- In5PdCa in P4/mmm, No. 123, neutral Ca vacancy (V_Ca), 28-atom host supercell: DFT (r2SCAN) mean outward shift of the defect site's first shell of neighbours -0.093 Å, largest shift of a host atom 0.097 Å